- a-InGaZnO4 (cooling rate 3 K/ps), O atom (bonded to 1 In, 1 Ga and 1 Zn; 3.20 Å from the defect) at interstitial H (charge -1; as a hydroxyl; nearest metals In at 2.3 Å, Ga at 2.5 Å, In at 2.5 Å, Ga at 2.8 Å and Zn at 3.0 Å): r²SCAN (remark: not checked against measurements; a learned potential made the glass; metals trap two of the electrons, and in HSE06 such forms are almost never as stable as charge +1; without the cell's charged background, about 0.2 eV higher per unit of positive charge; with the core hole its sign may differ) O 1s XPS binding energy shift (initial-state approximation) referenced to the mean of all O sites in the defect-free film -0.25 eV, O 1s binding energy shift without final-state effects, relative to the same atom in the absence of the defect 0.03 eV